{"compound": "Al3Ru2", "space_group": "I4/mmm", "system": "(001) surface, d_slab = 21.4 Å", "method": "MACE-MPA-0 (machine-learned potential)", "specific surface energy [J/m²]": 1.45}
{"compound": "HfTiCN", "space_group": "R3m", "system": "(11-20) surface, d_slab = 7.9 Å", "method": "PBEsol", "remark": "doubtful: it includes the strain energy of another functional's geometry", "specific surface energy [J/m²]": 3.38}
{"compound": "AlIn5N6", "space_group": "P31m", "system": "(10-10) surface, d_slab = 10.4 Å", "method": "PBEsol", "specific surface energy [J/m²]": 1.49}
{"compound": "cubic BSb", "system": "(110) surface, d_slab = 7.5 Å", "method": "PET-MAD-S 1.6 (machine-learned potential)", "specific surface energy [J/m²]": 1.38}
{"compound": "tetragonal GeO2", "system": "(001) surface, d_slab = 4.3 Å", "method": "PBEsol", "specific surface energy [J/m²]": 2.48}
{"compound": "CoScSi", "space_group": "Pnma", "system": "(010) surface, d_slab = 7.9 Å", "method": "MACE-MPA-0 (machine-learned potential)", "specific surface energy [J/m²]": 1.98}
{"compound": "Ge3SSeTe", "space_group": "Cm", "system": "(010) surface, d_slab = 5.9 Å", "method": "PBEsol", "specific surface energy [J/m²]": 0.43}
{"compound": "AlGaPSb", "space_group": "R3m", "system": "(11-20) surface, d_slab = 4.2 Å", "method": "LDA", "remark": "doubtful: it includes the strain energy of another functional's geometry", "specific surface energy [J/m²]": 0.61}
{"compound": "MgCdSe2", "space_group": "P63mc", "system": "(10-10) surface, 11.2 Å film", "method": "RPBE", "remark": "doubtful: it includes the strain energy of another functional's geometry", "specific surface energy [J/m²]": 0.39}
{"compound": "Mg3Zn2O5", "space_group": "C2/m", "system": "(100) surface, 12.9 Å film", "method": "PBE", "remark": "doubtful: it includes the strain energy of another functional's geometry", "specific surface energy [J/m²]": 2.61}
{"compound": "AlIn2NP2", "space_group": "P3m1", "system": "(11-20) surface, d_slab = 5.8 Å", "method": "LDA", "remark": "doubtful: it includes the strain energy of another functional's geometry", "specific surface energy [J/m²]": 0.94}
{"compound": "monoclinic ZrO2", "system": "(010) surface, d_slab = 10.5 Å", "method": "PBEsol", "remark": "doubtful: it includes the strain energy of another functional's geometry", "specific surface energy [J/m²]": 2.39, "experimental value": "ZrO2 (monoclinic, P21/c): mean surface energy = 3.4 J/m² (surface enthalpy, anhydrous surface, averaged over facets, calorimetry on nanoparticles)"}
{"compound": "ZrNiGe2", "space_group": "Pmn21", "system": "(100) surface, 3.9 Å film", "method": "RPBE", "specific surface energy [J/m²]": 1.06}
{"compound": "monoclinic InGaO3", "space_group": "C2/m", "system": "(001) surface, 11.8 Å film", "method": "TPSS", "remark": "doubtful: it includes the strain energy of another functional's geometry", "specific surface energy [J/m²]": 1.37}
{"compound": "Hg2SSe", "space_group": "Cm", "system": "(010) surface, d_slab = 10.6 Å", "method": "PBE", "remark": "doubtful: it includes the strain energy of another functional's geometry", "specific surface energy [J/m²]": 0.10}
{"compound": "Ag2Y", "space_group": "I4/mmm", "system": "(100) surface, d_slab = 5.4 Å", "method": "PW91", "remark": "doubtful: it includes the strain energy of another functional's geometry", "specific surface energy [J/m²]": 1.25}